DFT results

DFT (LDA) run on Hf2Zr2S5Se3 (Pm) finished: hole effective mass (harmonic mean over directions) = 0.257 m_e
TASK run on triclinic C6H12O6Re2S2 (P-1) (remark: doubtful) finished: hole effective mass (harmonic mean over directions) = 4.858 m_e
vdW-DF-C09 run on tetragonal Sr2Ba2SiGe (P-4m2) (remark: doubtful) finished: hole effective mass (harmonic mean over directions) = 0.508 m_e
MVS run on Mn2SiSe4 (I-42m) (remark: doubtful) finished: hole effective mass (harmonic mean over directions) = 1.609 m_e
mBJ run on trigonal ZnBaO2 (P3121), (10-10)-plane biaxial strain: -2.4% finished: hole effective mass (harmonic mean over directions) = 2.788 m_e
DFT (r2SCAN) run on orthorhombic B6NP5 (Pmm2), (001)-plane biaxial strain: -3% finished: hole effective mass (harmonic mean over directions) = 0.326 m_e, median energy of optical excitations = 6.824 eV, strain energy per atom = 27.93 meV atom⁻¹, mean in-plane normal stress in the tension-positive convention = -14.47 GPa
r²SCAN+D3(BJ)-ATM run on C6H6O4 (P21) (remark: doubtful) finished: hole effective mass (harmonic mean over directions) = 4.231 m_e
DFT-PBEsol run on trigonal Zn5PbSe2Te4 (P3m1), constrained to the HgZn5Se2Te4 lattice finished: hole effective mass (harmonic mean over directions) = 0.349 m_e